zinc-blende GaP (F$\bar{4}$3m, cubic), phosphorus-site oxygen, charge 0, spin 1/2, about C3v symmetry, nucleus: P with 4 Ga at 2.36 to 2.38 Å, 8.03 Å from the atom with the most spin, mean of 6 alike
functional: PBEsol on HSE06 geometries
N↑ − N↓ in the atom's Voronoi cell: 0.004 electrons

gas-phase dissociative ionization e⁻ + AsH2Et → AsHEt⁺ + H + 2 e⁻
functional: r2SCAN-D4//ωB97X-D3(BJ)
remark: not checked against measurements
0 K thermochemical threshold energy: 10.99 eV

Gd-doped 180° (100) domain wall (Gd on the Hf site) in the polar orthorhombic Pca2_1 phase of HfO$_2$, tetragonal motif maintained across the boundary, polar layers not offset, defect with charge -1 at (0.5, 0, 0.5) in the paraelectric parent cell, 51 Å² of boundary per defect
functional: HSE06 on r2SCAN+rVV10 geometries
remark: not checked against measurements; the fixed cell favours places midway through a step; uncorrected for its images' field, which can attract the wall
defect–domain-wall binding energy (positive = attractive): 0.049 eV

amorphous InGaZnO_x (In/Ga/Zn molar ratio 4/1/1), O atom (bonded to 4 In at 2.16 to 2.26 Å), quenched sample no. 2, free of defects
functional: LAK on r2SCAN geometries
remark: such values missed their lab check; a learned potential made the glass
¹⁷O QCC (C_Q): 1.71 MHz

dried a-SiO$_2$ substrate with strained Si exposed at the surface and free OH at 1.4 groups/nm², RuO4 adsorbed, supercell area of 1.45 nm²
functional: transition-state theory on rev-vdW-DF2//r2SCAN+rVV10
remark: not checked against measurements; one patch of a glass that a learned potential made; the slab has a lower form
Arrhenius activation energy of molecular desorption at 250 °C: 0.54 eV
log10 k$_{des}$ (k$_{des}$ in s⁻¹) for desorption of the intact molecule at 150 °C: 10.3
log10 k$_{des}$ (k$_{des}$ in s⁻¹) for desorption of the intact molecule at 250 °C: 11.6
log10 k$_{des}$ (k$_{des}$ in s⁻¹) for desorption of the intact molecule at 350 °C: 12.4
log10 k$_{des}$ (k$_{des}$ in s⁻¹) for desorption of the intact molecule at 450 °C: 13.0

tetragonal (P42/nmc) Hf0.25Zr0.75O2 with Ce on 6.25% of the cation sites, stress-free, one quasi-random Zr23Hf7Ce2O64 cell
functional: LDA
remark: not checked against measurements
mean high-frequency relative permittivity: 5.68

one Al atom on free-standing monolayer 1H-NbS2 with two S vacancies, one in each face and as close as they can be
functional: rev-vdW-DF2
remark: not checked against measurements
through-plane migration barrier across the sheet from the landing site: 1.68 eV

Co (P6$_3$/mmc, hexagonal), cleavage along a (0001) plane doped with Se at Co sites, Se coverage 4.78 atoms nm⁻² or 1 per 4 primitive 1×1 cells, no net cell charge, cleavage through a 1.98 Å interlayer gap
functional: r2SCAN on rescaled PBEsol geometries
remark: the same calculation in PBEsol missed its lab check
change in relaxed work of separation per Se atom (bulk-to-surface segregation energy, negative if embrittling): -2.29 eV
relative change in relaxed work of separation with respect to the pure crystal: -39.6 %